Computed values

According to hybrid DFT (HSE06), a (110) slab of Ca5 Mg1 (space group #123) (11.1 Å thin film) (remark: doubtful) has an electronic density of states near the Fermi level (within about 0.2 eV) of 0.779 states/eV per atom.
According to DFT (PBEsol), a neutral O vacancy in Sr2CuO2Cl2 (space group I4/mmm) (35-atom cell) has an electronic density of states near the Fermi level (within about 0.4 eV) of 0.102 states/eV per atom.
According to MS-B86bl, a (001) slab of Ag2 Au3 In2 (space group #2) (19.8 Å thin film) has a work function φ of 3.86 eV.
At the DFT (r2SCAN) level, a (101) slab of Al1 Fe5 Si4 (space group #123) (5.4 Å thin film) shows a work function φ of 4.47 eV.
According to r2SCAN+rVV10, Mg1 Pb4 S5 (space group #12) has a calculated largest spacing between adjacent energy levels near the Fermi level of 0.486 eV and a calculated energy separation between the highest filled and lowest empty states of 0.486 eV.
According to DFT (PBEsol), a (11-20) slab of Co1 Ga4 Ru2 Sc1 (space group #166) (4.2 Å thin film) has an electronic density of states near the Fermi level (within about 0.2 eV) of 0.790 states/eV per atom, a spin polarization near the Fermi level of -40.21 % and a maximum local spin moment of 0.860 Bohr magnetons.
According to HISS, neutral antisite arsenic on the antimony sublattice (next to 1 Al and 3 Ga) in Al2 As3 Ga5 Sb4 (space group #44) (simulation box of 28 atoms) has a calculated largest spacing between adjacent energy levels near the Fermi level of 1.025 eV and a calculated energy separation between the highest filled and lowest empty states of 1.025 eV.
According to r2SCAN+D3(BJ), Ag1 F12 Ta2 (space group #2) has a formation energy per atom of -3.02 eV/atom.
At the PET-MAD-S 1.6 (machine-learned potential) level, Bi1 Cs1 Li1 Tl1 (space group #160) shows a lowest Γ-point phonon frequency excluding acoustic modes (imaginary reported as negative) of 49.42 cm⁻¹.
At the PET-OMAD-S (machine-learned potential) level, Sb substituting for Te in Be3ZnTe4 (space group P-43m) (1 in 32) shows a substitution energy E_sub of 1.38 eV.
According to HSE12, antimony substituting for lead in Mg1 Pb1 Sn2 Te4 (space group #10) (1 out of 4) (remark: doubtful) has a net μ_spin per cell of 1 Bohr magnetons.
At the DFT (r2SCAN) level, Mg1 Mn1 Si1 (space group #129) (remark: doubtful) shows a V/N of 15.8 Å³ per atom.